bixbyite In<sub>2</sub>O<sub>3</sub> [#206], Se incorporated on the O sublattice, in the growth that favours it most, with chemical potentials relative to the elements of 0 eV for Se and -1.94 eV for O by r²SCAN with HSE06 band edges (remark: an unsure finite-size correction; not checked against measurements) -> formation energy with Fermi level at valence band top (charge +6) -3.92 eV, formation energy with Fermi level at valence band top (charge +5) -3.25 eV, formation energy with Fermi level at valence band top (charge +4) -3.03 eV
α-GaN, S incorporated on the N sublattice, in the growth that favours it most, with chemical potentials relative to the elements of -1.28 eV for S and -1.03 eV for N by r²SCAN with HSE06 band edges (remark: not converged with the cell's size; not checked against measurements) -> formation energy with Fermi level at valence band top (charge +1) -0.76 eV, formation energy with Fermi level in mid gap 0.84 eV
ferroelectric LiTaO3 [R3c], Zr on Li's site, in the growth that favours it most, with chemical potentials relative to the elements of -2.44 eV for Zr and -1.49 eV for Li by r²SCAN with HSE06 band edges (remark: not checked against measurements) -> formation energy with Fermi level at valence band top (charge +3) -11.71 eV, formation energy with Fermi level at valence band top (charge +1) -2.13 eV, formation energy with Fermi level in mid gap -3.55 eV
ZnInGaO4 [R3m], Re on Ga's site, with the pure elements as reservoirs by HSE06 (remark: a hybrid suits this metal reservoir poorly; not checked against measurements) -> formation energy with Fermi level at valence band top (charge 0) 4.21 eV
tetragonal GeSi<sub>3</sub> [#115], Y incorporated on the Si sublattice, an ordered alloy, on the 2g site with 2 Si + 2 Ge neighbours at a mean 2.38 Å, in the growth that favours it most, with chemical potentials relative to the elements of -2.07 eV for Y and 0 eV for Si by r²SCAN with HSE06 band edges (remark: not converged with the cell's size; not checked against measurements) -> formation energy with Fermi level at valence band top (charge +1) 3.93 eV, formation energy with Fermi level at valence band top (charge 0) 4.27 eV, formation energy with Fermi level at valence band top (charge -1) 4.66 eV, formation energy with Fermi level in mid gap 4.19 eV
wurtzite AlN, interstitial H, in the growth that favours it most, with chemical potentials relative to the elements of -0.71 eV for H by r²SCAN with HSE06 band edges (remark: not checked against measurements) -> formation energy with Fermi level at valence band top (charge +1) -0.31 eV, formation energy with Fermi level at valence band top (charge 0) 3.67 eV, formation energy with Fermi level at valence band top (charge -1) 6.18 eV, formation energy with Fermi level in mid gap 2.49 eV
monoclinic ZrO<sub>2</sub> [#14], P incorporated on the O sublattice, on the 4e site with 3 Zr + 1 O neighbours at a mean 2.21 Å, in the growth that favours it most, with chemical potentials relative to the elements of -0.14 eV for P and -4.13 eV for O by r²SCAN with HSE06 band edges (remark: not checked against measurements) -> formation energy with Fermi level at valence band top (charge +3) -5.24 eV, formation energy with Fermi level at valence band top (charge +2) -2.07 eV, formation energy with Fermi level at valence band top (charge +1) 0.54 eV, formation energy with Fermi level at valence band top (charge 0) 4.12 eV, formation energy with Fermi level at valence band top (charge -1) 7.29 eV, formation energy with Fermi level in mid gap 2.57 eV
diamond cubic Si [#227], interstitial B, in the growth that favours it most, with chemical potentials relative to the elements of -0.06 eV for B by r²SCAN with HSE06 band edges (remark: a lower state may be missing; the defect may not keep this charge in a larger cell; not checked against measurements) -> formation energy with Fermi level at valence band top (charge -2) 6.48 eV
2H-WS<sub>2</sub>, Br incorporated on the S sublattice, in the growth that favours it most, with chemical potentials relative to the elements of -1.08 eV for Br and -1.37 eV for S by r²SCAN+rVV10 with HSE06 band edges (remark: not checked against measurements) -> formation energy with Fermi level at valence band top (charge +1) 0.85 eV, formation energy with Fermi level at valence band top (charge 0) 2.00 eV, formation energy with Fermi level in mid gap 1.64 eV
β-Si3N4 [P63/m], interstitial Al, with the pure elements as reservoirs by HSE06 (remark: a lower state may be missing; not checked against measurements) -> formation energy with Fermi level at valence band top (charge -4) 23.97 eV
diamond-cubic Ge [Fd-3m], interstitial Cu, in the growth that favours it most, with chemical potentials relative to the elements of 0 eV for Cu by r²SCAN with HSE06 band edges + a hydrogenic model with r²SCAN's band mass (remark: an unsure finite-size correction; a lower state may be missing; not checked against measurements) -> formation energy with Fermi level at valence band top (charge 0) 2.27 eV
corundum-type Ga<sub>2</sub>O<sub>3</sub>, interstitial Ti, in the growth that favours it most, with chemical potentials relative to the elements of -3.44 eV for Ti by r²SCAN with HSE06 band edges (remark: a lower state may be missing; an unsure finite-size correction; not checked against measurements) -> formation energy with Fermi level at valence band top (charge +3) -5.79 eV
macedonite (PbTiO<sub>3</sub>), interstitial W, in the growth that favours it most, with chemical potentials relative to the elements of -1.73 eV for W by r²SCAN with HSE06 band edges (remark: a lower state may be missing; the guest may have taken a host atom's site; not checked against measurements) -> formation energy with Fermi level at valence band top (charge +3) -0.35 eV
rhombohedral AlF<sub>3</sub>, Cr incorporated on the Al sublattice, in the growth that favours it most, with chemical potentials relative to the elements of 0 eV for Cr and -3.01 eV for Al by r²SCAN with HSE06 band edges (remark: a lower state may be missing; the defect may not keep this charge in a larger cell; an unsure finite-size correction; not checked against measurements) -> formation energy with Fermi level at valence band top (charge +3) -2.34 eV
cubic C [#227], Ag on a lattice site, in the growth that favours it most, with chemical potentials relative to the elements of 0 eV for Ag and 0.12 eV for C by r²SCAN with HSE06 band edges (remark: not converged with the cell's size; not checked against measurements) -> formation energy with Fermi level at valence band top (charge +1) 13.07 eV, formation energy with Fermi level at valence band top (charge 0) 14.71 eV, formation energy with Fermi level at valence band top (charge -1) 18.21 eV, formation energy with Fermi level at valence band top (charge -2) 22.75 eV, formation energy with Fermi level in mid gap 14.71 eV
FeSi-type RuSi [P213], interstitial Ni, in the growth that favours it most, with chemical potentials relative to the elements of -0.26 eV for Ni by r²SCAN with HSE06 band edges (remark: an unsure finite-size correction; a lower state may be missing; the defect may not keep this charge in a larger cell; not checked against measurements) -> formation energy with Fermi level at valence band top (charge +2) 3.12 eV, formation energy with Fermi level at valence band top (charge +1) 3.04 eV